Calculated properties

Within optB88-vdW//r2SCAN+rVV10, tris(dimethylamino)(methyl)silane adsorbed on bare tungsten(110) (1.13 nm² supercell) (remark: not checked against measurements) is found to have a molecular adsorption energy (negative if bound) of -1.55 eV.